DFT results

Compound, Space group, Case, Functional, Remark, Result
NaCa2LaTi4O12, P-42m, -0.8% biaxial strain in the (100) plane, MACE-MPA-0 (machine-learned potential), -, strain energy per atom 1.653 meV per atom; mean in-plane stress σ_∥ (positive = tensile) -2.877 GPa
InIrAs, #216, -, PBE+SOC, -, calculated band gap 0.00 eV
WCdCu₂O₄, #107, -, SevenNet-0 (machine-learned potential), -, lowest optical-branch frequency at the BZ center (negative for an imaginary mode) -206.4 cm-1
TiZrCl₈, #3, -, r2SCAN, -, calculated smallest direct gap 2.890 eV
V₂Zr₂GeSi, #99, -, PBEsol, -, E_f -0.78 eV per atom
NbTiCN, #8, -0.75% biaxial strain in the (001) plane, PET-MAD-S 1.6 (machine-learned potential), -, V/N 10.4 Å3/atom
AlCrCd₄O₇, #194, -, r2SCAN, -, net magnetization 0.23 Bohr magnetons per atom
RuCo, P3m1, -0.8% uniaxial strain along [0001], PBEsol, -, DOS near E_F (about ±0.2 eV) 1.010 states/eV per atom; near-E_F spin polarization -11.33 %; maximum site-projected spin moment 1.370 μ_B; strain energy per atom 1.092 meV per atom; stress along the uniaxial loading direction (positive for tension) -3.598 GPa
NbWMo2S5Se3, -, "sheet, +1% biaxial strain in its plane", PBE, -, calculated band gap 0.00 eV
cubic SnSrO₃, -, -, PBEsol, without LO-TO splitting, highest phonon wavenumber at q = 0 (without LO–TO splitting) 694 cm-1
RbCs₅I₆, #10, -, PBE, -, E_f -1.64 eV per atom
Ni2HfTiO6, R3, "+1.6% biaxial strain in the (0001) plane, other dimensions held", PET-OMat-S (machine-learned potential), -, strain energy per atom 7.574 meV per atom; mean in-plane stress σ_∥ (positive = tensile) 6.732 GPa